First-principles data

Q: What does RPBE give for B32 lithium aluminide (remark: not checked against measurements)?
A: The ballistic conductance per unit area across the (001) plane is 0.235 ×10¹⁵ S/m², the ballistic conductance per unit area across the (110) plane is 0.234 ×10¹⁵ S/m², the ballistic conductance per unit area across the (111) plane is 0.228 ×10¹⁵ S/m² and the ballistic conductance per area, mean over all planes is 0.234 ×10¹⁵ S/m².

Q: What does r2SCAN+rVV10 give for a surface F atom (bonded to Si; 0.5 Å below the surface's top heavy atom; one of 4 alike) of (101)-oriented α-cristobalite SiO₂ with 4.9 × 10¹⁴ surface F atoms/cm²?
A: The d(F–Si) is 1.57 Å.

Q: What does RPBE//r2SCAN+rVV10 give for the etch step (*Si)2(*SiH)SiH + HCl(g) → (*Si)2SiHCl + *SiH2 (HCl breaking the Si-Si dimer bond; doped with P; P in place of a subsurface Si, two bonds from the site) on hydrogen-passivated Si(100)-2×1 surface with one hydrogen atom on each dimer atom (periodic slab with a lateral area of 1.18 nm²) (remark: not checked against measurements; a state is metallic, and so sensitive to the k-mesh; for very heavy doping, and the dopant's effect is uncertain by about 0.1 eV)?
A: The reaction energy ΔEr (product relative to isolated reactants) is -0.24 eV.

Task: estimate the DFT (PBEsol) result for the polar Pca2₁ phase of Hf₀.₅Zr₀.₅O₂ with 9.38 cat.% Be and compensating vacancies on 4.69% of O sites (fully relaxed (zero stress), one Zr₁₅Hf₁₄Be₃O₆₁ SQS realization, single ferroelectric domain, Voigt axes 1 ∥ long lattice vector and 3 ∥ P counted from fluorite) (remark: not checked against measurements).
Answer: C11 325 GPa, C22 323 GPa, C33 335 GPa, C23 118 GPa, C13 116 GPa and C12 133 GPa